DFT results

Ti2SiN in R-3m
functional: r2SCAN meta-GGA
atomic volume: 12.5 Å³/atom

Cs5ScWO4(BO3)2 in P21
functional: r2SCAN meta-GGA
atomic volume: 21.2 Å³/atom

GeSiTe3 in R-3
functional: r2SCAN+D4
atomic volume: 29.2 Å³/atom

ScHfInN (scandium hafnium indium nitride) in P-6m2
functional: r2SCAN meta-GGA
atomic volume: 16.9 Å³/atom